Calculated properties

r2SCAN molecular dynamics gives the recoil ejection of SiF from the surface of H/Si(110) (initially one H atop each surface Si) with 9.6 × 10¹⁴ cm⁻² of the H replaced by F (kick along the outward normal to the group SiF as a whole, which has 3 Si-Si bonds to the surface and whose Si lies 1.34 Å below the highest atom, 1.25 nm² cell at 0 K, one trajectory after a recoil of 8.71 eV) an outward normal displacement Δz of SiF at 109.71 fs of 3.52 Å and an outward normal displacement Δz of SiF at 142.41 fs of 4.01 Å.